Formula  Space group  Case  Theory  Remark  Result
amorphous HfO2/amorphous InGa3Zn2O8 heterostructure  -  O atom (bonded to 2 Ga at 1.81 to 1.89 Å and 1 Zn at 1.92 Å; 3.8 Å from the defect's centre; 5.7 Å into the amorphous InGa3Zn2O8 from the other interface) at an O vacancy with added 2 H (charge +2; 5.9 Å into the amorphous InGa3Zn2O8 from the interface) in a stack  PBEsol ΔSCF on HSE06 geometries  atoms' shifts narrowly missed their lab check; one small model of the interface; includes a wider rearrangement of the stack; atoms move off their sites; the passivant doesn't stay bonded at the defect  O 1s binding energy shift relative to the average inside the defect-free amorphous InGa3Zn2O8 -0.44 eV; initial-state O 1s CLS vs. the mean line of the defect-free a-InGa3Zn2O8 interior -0.58 eV; O 1s binding energy shift arising from final-state effects, relative to the average line inside the amorphous InGa3Zn2O8 in the absence of the defect 0.14 eV
Nb  Im-3m, cubic  Sc_Nb  RPBE  the same calculation in PBEsol missed its lab check  principal value of the isotropic elastic dipole tensor, P (positive = expansive) 4.4 eV
Si impurity at the bcc W Σ9 (114)[1-10] symmetric tilt GB  -  replacing W, 1.17 solute atoms per nm²  r²SCAN  -  smallest distance between an silicon atom and any tungsten atom 2.55 Å; Q_Bader of solute Si -0.64 e; normal expansion relative to the clean grain boundary -0.07 Å
amorphous HfO2 surface with F at an areal density of 6.7 atoms/nm²  -  C atom (bonded to 3 H and N; one of 4 alike) of intact adsorbed SiMe2(NMe2)2, coverage = 0.84/nm2  r2SCAN ΔSCF on r2SCAN+rVV10 geometries  not checked against measurements; one small patch, and a learned potential made the glass; the surface is metastable, as it has a lower form  C 1s core-level shift with respect to C bound to 3 H and N in gaseous bis(dimethylamino)dimethylsilane 0.68 eV; initial-state term of the carbon 1s core-level shift (CLS), taking carbon bonded to 3 H and N in an isolated (CH₃)₂Si[N(CH₃)₂]₂ molecule as zero 1.69 eV; final-state screening contribution to the C 1s core-level shift vs C bound to 3 H and one N in gaseous bis(dimethylamino)dimethylsilane -1.01 eV